Calculated properties

formula & space group & case & functional & result \\
\hline
Mg2GaVP4 & I-4 & neutral Ga vacancy, 32-atom cell & HSEsol & calculated maximum gap around the Fermi energy 0.719 eV; calculated occupied-unoccupied gap 0.719 eV; total spin magnetic moment of the cell 3 μB; maximum spin magnetic moment on a single atom 1.116 μB \\
SrZrO3 & Pnma & - & DFT-PBE & calculated maximum gap around the Fermi energy 3.738 eV; calculated occupied-unoccupied gap 3.738 eV \\
GeC3 & P-4m2, tetragonal & neutral germanium vacancy (V_{Ge}), 32-site supercell & HSE06@PBE & calculated maximum gap around the Fermi energy 2.425 eV; calculated occupied-unoccupied gap 2.425 eV \\
TiSnS4 & P3m1 & - & DFT (LDA) & calculated maximum gap around the Fermi energy 0.283 eV; calculated occupied-unoccupied gap 0.283 eV \\